Simulation summary

compound; symmetry; case; theory; remark; result
bare Ru(0001); -; "(1,3-cyclohexadiene)(p-cymene)ruthenium adsorbed on a full inhibitor layer of aniline (bound by aniline → C6H6N* + ½ H2; 1.9 per nm²), less one molecule per cell,, 1.57 nm² cell, gas at 10 Pa"; transition-state theory on optB88-vdW//r2SCAN+rVV10; "not checked against measurements; crowded by its periodic images; with estimated vibrations"; log10 of the equilibrium site occupancy (fraction of sites) by the intact molecule at 250 °C, neglecting reactions 0.0
amorphous-phase InGaZnO4; -; "Zn atom (bonded to 5 O; to 4 O without the defect; 2.69 Å from the defect) at interstitial H (charge -1; as a hydroxyl; nearest metals Zn at 2.3 Å, Ga at 2.4 Å, Zn at 2.6 Å, Ga at 2.7 Å and Zn at 2.7 Å)"; DFT-r2SCAN; "not checked against measurements; a learned potential made the glass; the structure isn't a minimum in HSE06; it may ionize in a larger cell; metals trap two of the electrons, and in HSE06 such forms are almost never as stable as charge +1; includes a lasting rearrangement of the glass; without the cell's charged background, about 0.2 eV higher per unit of positive charge; with the core hole its sign may differ"; "initial-state zinc 1s core-electron binding energy minus its mean value in the film without defects 0.01 eV; initial-state Zn 1s core-level shift (CLS) from the same atom's binding energy in the pristine structure -0.20 eV"
bare Mo(110); -; "surface Mo atom (bonded to 10 Mo, and to 2 C and Mo of the adsorbate; 0.2 Å above the adsorbate-free surface's top heavy atom; one of 2 alike) beside intact adsorbed Mo(C6H6)2, coverage 0.89 per nm²"; r2SCAN on r2SCAN+rVV10 geometries; "partly dissociated, with a bond stretched by over 18%; at best metastable, as a reacted form is lower"; "ground-state QTAIM charge of Mo 0.28 e; final-state Bader charge of Mo, including the core-hole charge -0.17 e; range (max − min) of Mo 3d5/2 shifts over like atoms in the initial-state approximation 0.11 eV"
adsorbate-free amorphous Al2O3; -; MoF6 adsorbed, A = 1.11 nm² per cell; transition-state theory on rev-vdW-DF2//r2SCAN+rVV10; "this method missed its lab check on desorption; one patch of a glass that a learned potential made; the adsorbed molecule has a nearly broken bond"; "Arrhenius E_des for intact molecular desorption at 250 °C 2.05 eV; decadic logarithm of the molecular desorption rate constant in s⁻¹ at 150 °C -6.4; decadic logarithm of the molecular desorption rate constant in s⁻¹ at 250 °C -1.8; decadic logarithm of the molecular desorption rate constant in s⁻¹ at 350 °C 1.4; decadic logarithm of the molecular desorption rate constant in s⁻¹ at 450 °C 3.6"
4H-SiC (P63mc) doped with boron to 1.3×10²¹ cm⁻³ (2.78% of the carbon sites); -; charge-neutral periodic doping, quasicubic site bonded to 4 silicon atoms, cell fixed to the undoped r2SCAN lattice, dopant site symmetry 3m, no spin-orbit interaction; DFT-r2SCAN; "not checked against measurements; another form is close in energy, and other methods may prefer it; its carriers are neither clearly free nor bound"; "host-core-aligned shift of the conduction band minimum (CBM) with doping 0.086 eV; Bloch character retained by the conduction band edge 99 %; B character of the CBM 0.8 %; CB edge exchange splitting (minority spin minus majority spin) 0.007 eV"
an O vacancy with added 2 F near the interface of amorphous HfO2 on amorphous InGa3Zn2O8; -; 1.0 Å into the amorphous HfO2 from interface 1; DFT-r2SCAN; "one site in one model; not checked against measurements"; "total energy gain from adding 2 free F atoms, charge state +1 throughout 9.98 eV; total energy gain from adding 2 free F atoms, charge state 0 throughout 13.42 eV"
Al2Cu; No. 140; F(i) migration; r2SCAN+rVV10 on rescaled r2SCAN geometries; not checked against measurements; "migration energy E_m along [001] excluding zero-point energy 0.28 eV; activation energy for migration parallel to [001] including r2SCAN zero-point energy 0.24 eV"
the gas-phase dissociation CrO2(OH)2⁺ → CrO2(OH) + OH⁺; -; -; ωB97M-V//ωB97X-D3(BJ); "not checked against measurements; unsure, as CCSD(T) disagrees; the double hybrid and the other functionals disagree"; E_diss at 0 K 5.06 eV
zincblende GeSi; No. 216; Si vacancy, an ordered alloy, charge -2, spin 1, about C3v symmetry, nucleus: Si with 4 Ge at 2.40 to 2.41 Å, 6.22 Å from the atom with the most spin, mean of 6 alike; r2SCAN on HSE06 geometries; "the ground state is unsure; the isotropic part lacks core polarization"; "²⁹Si isotropic hyperfine coupling constant -6.13 MHz; ²⁹Si anisotropic HFCC A_aniso (A∥ = A_iso + 2A_aniso) -1.09 MHz"
ClF3 on a Ge(100)-(2×1) slab whose dimer atoms each carry one Cl; -; undissociated, 0.78 molecules/nm²; rev-vdW-DF2//r2SCAN+rVV10; "not checked against measurements; at best metastable, as a reacted form is lower in r2SCAN+rVV10"; electronic adsorption energy ΔE_ads, exothermic negative -0.47 eV
Al3Sc (332) surface; -; L12 structure, unreconstructed, vicinal to (111), second lowest-energy edge termination in PBEsol at midway chemical potentials, whose least coordinated atom is Sc with 7 neighbours, with 0.33 more Sc atoms per period than the crystal and its terraces would have; LDA on rescaled PBEsol geometries; not checked against measurements; γ_surf (chemical potentials midway between the pure elements' limits) 1.61 J/m²
α-cristobalite SiO2(101) surface with 4.9 single silanols/nm²; -; "etch step (*O)GeF3 + HF(g) → *OH + GeF4(g) (HF breaking the last Ge-O back bond; once the site has reacted with 2 HF; Ge in place of the reacting Si atom; the site also has a dative bond to *OH), simulation cell of 1.63 nm²"; r2SCAN+rVV10; the reference surface relaxed to a lower form; "change in zero-point energy upon adsorption, before reaction 0.09 eV; vibrational zero-point energy of the separated products relative to that of the separated reactants 0.07 eV"
gaseous RuI⁻; -; quintet, anion of: ruthenium monoiodide; r2SCAN-D4//ωB97X-D3(BJ); the triplet is spin-contaminated, so the true gap may differ much; spin-state splitting E_triplet − E_quintet (no ZPE) 0.34 eV
H2 on a ScSi(010) surface terminated by both Sc and Si atoms (indexed with c < a < b); -; -; rev-vdW-DF2; -; "change in zero-point vibrational energy (ZPVE) upon adsorption 0.08 eV; q_ads (Bader) -0.09 e; adsorption-induced work function change at a coverage of one adsorbate per 1.16 nm² -0.05 eV; top harmonic vibrational frequency of the adsorbed species 3824 cm^-1"
N–O bond scission of NO* to N* + O* over Ni(111); -; -; RPBE//rev-vdW-DF2; not checked against measurements; ΔE_rxn (species adsorbed separately) -0.76 eV
CHC adlayer on Si-terminated RhSi(011), MnP structure type, axes chosen so that b < a < c; -; in-plane cell area 1.58 nm²; rev-vdW-DF2; "the surface itself rearranges; lies above a mixture of thinner and denser layers in rev-vdW-DF2"; "Φ at 5.1 adsorbates per nm² 4.28 eV; Bader net charge per adsorbed species (mean) at 5.1/nm² -1.11 e; Φ at 7.6 adsorbates per nm² 3.98 eV; Bader net charge per adsorbed species (mean) at 7.6/nm² -0.79 e"
clean NiAl(110) surface; -; "Cl atom (bonded to W, and to Al of the surface; one of 4 alike) of intact adsorbed WCl5, adsorbed at an areal density of 1.08/nm²"; PBEsol ΔSCF on r2SCAN+rVV10 geometries; not checked against measurements; Cl 2p3/2 binding energy shift relative to Cl bonded to H in gas-phase HCl (work function of the adsorbate-free surface added) -3.93 eV
bond scission of adsorbed NH3 that gives NH2* and H* on iridium (211); -; -; harmonic transition-state theory on optB88-vdW//rev-vdW-DF2; the same calculation in rev-vdW-DF2 missed its lab check on barriers; "lg(k_fwd/s⁻¹) at 200 °C 3.8; lg(k_fwd/s⁻¹) at 300 °C 5.3; lg(k_fwd/s⁻¹) at 400 °C 6.4; log10 of the site-normalized backward rate constant in s⁻¹ at unit coverages, 300 °C 0.0; log₁₀ of the surface reaction probability per collision from the gas phase at 300 °C 0.0"
Al8Mo3; No. 12; substitutional Cl (Cl_Mo) in the off-centre configuration, Mo 2a site, β = 101°; PBEsol + defect scattering theory; "not checked against measurements; only the initial slope, as a whole at.% may add far less; may not be converged with the cell's size; may not be converged with the k-points"; average residual resistivity per at.% over crystal directions, dilute limit 3780 μΩ cm per at.%
Al replacing Ti at the (113) twin boundary of C54-type TiSi2; -; areal solute density 2.79 atoms/nm², lattice parameters ordered a < b < c; DFT-r2SCAN; -; "minimum Al–Si separation 2.52 Å; minimum Al–Ti separation 3.04 Å; net atomic charge of the Al solute from Bader analysis 1.77 e; segregation-induced normal expansion of the grain boundary, relative to the undecorated boundary 0.08 Å"
ligand dissociation step on Al-terminated gamma-TiAl(110) (Al(CH3CH(CH3)O)I2* → AlI2* + CH3CH(CH3)O*); -; -; RPBE//rev-vdW-DF2; -; "reaction barrier measured from the adsorbed reactant 0.78 eV; transition-state energy referenced to the vapor-phase reactant -0.74 eV"
interstitial O in amorphous In-Ga-Zn oxide (In:Ga:Zn = 5:1:3); -; at a site where it rests at charge 0 as a peroxide ion, with O bonded to In at 2.15 Å, In at 2.15 Å, Ga at 2.33 Å, and O bonded to Ga at 1.91 Å, In at 2.51 Å, Fermi level at the conduction band minimum, against ½O2; HISS; "a learned potential made the glass; not checked against measurements, and a related check on crystals missed; a single hole may be bound too weakly; one site in one model"; defect formation energy E^f[X^q] for q = -1 -0.12 eV
beta-N4Si3; No. 176; Hf-for-Si substitution, charge state 0; DFT-r2SCAN; such values missed their lab check; "initial-state N 1s core-level binding-energy shift relative to the perfect crystal, averaged over 2 atoms 2.0 Å from the defect center (3rd highest value among 3 site types at that distance) -0.67 eV; N 1s BE shift vs. defect-free bulk in the initial-state approximation (single atom 2.0 Å from the defect centre, 2nd highest in value of 3 environments at this distance) -0.57 eV; nitrogen 1s initial-state core-level shift (CLS) in binding energy with respect to the pristine crystal, for the one atom with the highest value among 3 inequivalent types 2.0 Å from the center of the defect -0.35 eV; initial-state ΔBE(N 1s) vs. defect-free crystal (single atom at r = 2.8 Å from defect center) 0.52 eV; average initial-state Si 2p core-level shift (CLS, binding-energy scale) from pristine bulk for 2 atoms in the shell 3.0 Å from the defect center, lower in value of the shell's 2 environments -0.18 eV; Si 2p BE(defective) − BE(pristine), initial state only, single atom, higher-valued of 2 kinds of site at 3.0 Å from the defect centre -0.05 eV"
electron-impact cracking of BH(OH) gas to BH⁺ + OH + 2e⁻; -; -; ωB97M-V//ωB97X-D3(BJ); not checked against measurements; 0 K thermochemical threshold energy 15.27 eV